DFT results

Task: estimate the PET-OMAD-S (machine-learned potential) result for the (010) surface of CaZn3O4 in Amm2 (3.9 Å film) (remark: doubtful: the cells may differ in a second way, such as a distortion that only some of them made, so their differences needn't come from the stated change).
Answer: surface energy per unit area 2.56 J m-2

Task: estimate the PBE+D3(BJ) result for the (111) facet of cubic ordered Mg0.25Cd0.75 in Pm-3m, #221 (10.3-Å-thick slab) (remark: doubtful: it includes the strain energy of another functional's geometry).
Answer: surface energy per unit area 0.76 J m-2

Task: estimate the DFT-LDA result for the (010) surface of TiNbO4 in Cmmm (10.0 Å film).
Answer: surface energy per unit area 0.79 J m-2

Q: What does GGA-PBE give for the (001) facet of trirutile iron tellurate (9.0-Å-thick slab) (remark: not the ground state)?
A: The surface energy per unit area is 0.85 J m-2.

Q: What does DFT-LDA give for the (110) facet of cubic RuCuAl in F-43m, #216 (9.9-Å-thick slab) (remark: doubtful: it includes the strain energy of another functional's geometry)?
A: The surface energy per unit area is 0.24 J m-2.

Task: estimate the GGA-PBE result for the (001) facet of orthorhombic cobalt monoboride (CoB) in Pnma, #62 (7.8-Å-thick slab) (remark: doubtful: it includes the strain energy of another functional's geometry).
Answer: surface energy per unit area 3.10 J m-2

Task: estimate the RPBE result for the (10-10) facet of rhombohedral ordered Ga0.5Al0.5 in R-3m, #166 (10.0-Å-thick slab) (remark: doubtful: it includes the strain energy of another functional's geometry).
Answer: surface energy per unit area 0.46 J m-2

Q: What does SevenNet-0 (machine-learned potential) give for the (100) surface of PdNiGeSi in Pmn21 (5.1 Å film)?
A: The surface energy per unit area is 0.91 J m-2.

Task: estimate the PET-OMAD-S (machine-learned potential) result for the (110) facet of tetragonal ordered Sc0.5In0.5N in P4/mmm, #123 (6.8-Å-thick slab).
Answer: surface energy per unit area 1.06 J m-2

Task: estimate the GGA-PBEsol result for the (100) facet of orthorhombic InGa2As3 in Imm2, #44 (4.1-Å-thick slab) (remark: doubtful: it includes the strain energy of another functional's geometry).
Answer: surface energy per unit area 0.51 J m-2

Q: What does DFT-LDA give for the (110) facet of orthorhombic Fe2CoAu in Pmmm, #47 (4.3-Å-thick slab) (remark: doubtful: it includes the strain energy of another functional's geometry)?
A: The surface energy per unit area is 2.04 J m-2.

Task: estimate the GGA-PBEsol result for the (11-20) facet of trigonal WSiC2 in P3m1, #156 (6.2-Å-thick slab).
Answer: surface energy per unit area 2.22 J m-2

Task: estimate the EAM (force field) result for the (010) facet of orthorhombic ordered W0.25Mo0.75 in Cmmm, #65 (6.7-Å-thick slab).
Answer: surface energy per unit area 2.27 J m-2

Q: What does GGA-PBEsol give for the (11-20) facet of rhombohedral Si3C in R3m, #160 (13.2-Å-thick slab)?
A: The surface energy per unit area is 0.87 J m-2.

Task: estimate the RPBE result for the (10-11) facet of rhombohedral indium (In) in R-3m, #166 (5.8-Å-thick slab) (remark: doubtful: it includes the strain energy of another functional's geometry).
Answer: surface energy per unit area 0.21 J m-2
Experiment gives In (I4/mmm) a mean surface energy of 0.674 J/m² (high temperature, near melting point).

Q: What does RPBE+D3 give for the (110) facet of tetragonal CuAl in P4/mmm, #123 (8.2-Å-thick slab) (remark: doubtful: it includes the strain energy of another functional's geometry)?
A: The surface energy per unit area is 1.60 J m-2.